First-principles data

## Cr3Co3Ir2 (P-6m2, no. 187), under biaxial strain of +1.6% in the (0001) plane, other dimensions fixed
PET-MAD-S 1.6 (machine-learned potential) results
strain energy: 9.218 meV per atom
average in-plane stress (tensile positive): 7.612 GPa

## TaNbC2 (P-6m2, no. 187), +0.75% equibiaxial strain in (10-10)
DFT-r2SCAN results
remark: doubtful: it includes the strain energy of another functional's geometry
strain energy: -1.334 meV per atom

## CsRbZrF6 (P-3m1, no. 164), +1.5% strain applied along the [1-100] axis
DFT-r2SCAN results
strain energy: 0.252 meV per atom
uniaxial normal stress (compression negative): 0.493 GPa

## InAlPAs (Pmm2, no. 25), +1.2% equibiaxial strain in (001)
DFT-PBE results
strain energy: 2.083 meV per atom
average in-plane stress (tensile positive): 1.103 GPa

## GeSi4C4Sn (P3m1, no. 156), +1.5% equibiaxial strain in (0001)
rev-vdW-DF2 results
strain energy: 7.632 meV per atom
average in-plane stress (tensile positive): 5.877 GPa

## InAlN2 (Cm, no. 8), +1.6% equibiaxial strain in (001)
MACE-MPA-0 (machine-learned potential) results
strain energy: 4.763 meV per atom
average in-plane stress (tensile positive): 3.558 GPa

## alpha-KHF2 (I4/mcm, no. 140), +1.5% axial strain along [110] at fixed cross-section
MACE-MPA-0+D3(BJ) (machine-learned potential) results
strain energy: 0.632 meV per atom
uniaxial normal stress (compression negative): 0.968 GPa

## Ni3Au3Sn2 (R-3m, no. 166), +1% equibiaxial strain in (10-10)
MACE-MPA-0 (machine-learned potential) results
strain energy: 0.868 meV per atom
average in-plane stress (tensile positive): 0.857 GPa

## Na2Ge2Se5 (Cmcm, no. 63), -0.8% strain applied along the [010] axis
MACE-MPA-0 (machine-learned potential) results
strain energy: 0.064 meV per atom
uniaxial normal stress (compression negative): -0.101 GPa

## Cr7MoN8 (Cm, no. 8), +0.75% equibiaxial strain in (001)
MACE-MPA-0 (machine-learned potential) results
strain energy: 0.901 meV per atom
average in-plane stress (tensile positive): 2.311 GPa

## h-BN (P63/mmc), +1% uniaxial strain along [1-100]
GFN1-xTB (tight binding) results
strain energy: 2.185 meV per atom
uniaxial normal stress (compression negative): 7.616 GPa

## TiO2(B) (C2/m, no. 12), -0.75% strain applied along the [010] axis
PET-MAD-S 1.6 (machine-learned potential) results
strain energy: 0.473 meV per atom
uniaxial normal stress (compression negative): -1.712 GPa